DFT results

Task: estimate the LDA result for Au1 Sb1 Sn1 (P3m1) (remark: doubtful: it includes the strain energy of another functional's geometry).
Answer: relative total energy (P-43m phase taken as zero) -57.65 meV atom⁻¹